| formula | symmetry | system | method | result |
|---|---|---|---|---|
| ZrSnS₂Se₂ | P3m1, no. 156 | As_S (site 1 of 2), doped with 25% arsenic | LDA | calculated HOMO-LUMO energy gap ΔEHL 0.000 eV |
| CuInAl₄S₈ | R3m, no. 160 | neutral Vac_S (next to 3 Al and 1 In), calculated in a cell of 28 atoms | PBE | calculated HOMO-LUMO energy gap ΔEHL 0.000 eV |
| GeBiSbTe₄ | R3m, no. 160 | neutral Te_Ge, calculated in a cell of 28 atoms | LDA | calculated HOMO-LUMO energy gap ΔEHL 0.063 eV |
| Ge₃Si | Pmm2, no. 25 | Sb_Ge (site 3 of 3), biaxial ε∥ = -3% in (100) ({110} in cubic indices), 1/48 substitution | r2SCAN+D3(BJ) | calculated HOMO-LUMO energy gap ΔEHL 0.000 eV |
| PdTa₂Se₅ | - | neutral Pd_Se (next to 3 Ta) in a sheet, calculated in a cell of 32 atoms | HSE06 | calculated HOMO-LUMO energy gap ΔEHL 0.195 eV |
| In₂PSb | P-4m2, no. 115 | neutral P_In (next to 4 P), calculated in a cell of 32 atoms | WC | calculated HOMO-LUMO energy gap ΔEHL 0.000 eV |
| rhombohedral LaAlO₃ | - | N_O, doped with 16.7% nitrogen | RPBE | calculated HOMO-LUMO energy gap ΔEHL 0.000 eV |
| epsilon-MoO₃ | - | F_O (site 2 of 3), doped with 8.33% fluorine | r²SCAN | calculated HOMO-LUMO energy gap ΔEHL 0.000 eV |
| Hg₂ZnSeTe₂ | Imm2, no. 44 | - | PBE | calculated HOMO-LUMO energy gap ΔEHL 0.000 eV |
| alpha-As | - | Bi_As, 1 out of 32 | PBE+D3(BJ) | calculated HOMO-LUMO energy gap ΔEHL 0.000 eV |
| rock-salt ScN | Fm-3m, no. 225 | S_N, 1 out of 16 | PBEsol | calculated HOMO-LUMO energy gap ΔEHL 0.000 eV |
| Y₂GeSiO₇ | Cm, no. 8 | Cl_O (site 1 of 5), 1 out of 21 | HSE06@PBE | calculated HOMO-LUMO energy gap ΔEHL 1.768 eV; cell spin magnetic moment 1 μ_B; largest single-site spin moment (m_max) 0.192 μ_B |
| PbSiC₂ | P3m1, no. 156 | Ga_Si (site 1 of 3), doped with 16.7% gallium | PW91 | calculated HOMO-LUMO energy gap ΔEHL 0.000 eV |
| Ga₅AlSb₆ | P1, no. 1 | Mg_Ga (site 5 of 5), 1 out of 10 | optB88-vdW | calculated HOMO-LUMO energy gap ΔEHL 0.000 eV |
| GaNbS₂Se₂ | Pm, no. 6 | neutral Vac_S (2-fold site), calculated in a cell of 24 atoms | PBE+D3(BJ) | calculated HOMO-LUMO energy gap ΔEHL 0.058 eV |
| Ga₅AlP₂As₄ | Pm, no. 6 | neutral Vac_As (site 2 of 4), calculated in a cell of 24 atoms | LDA | calculated HOMO-LUMO energy gap ΔEHL 0.000 eV |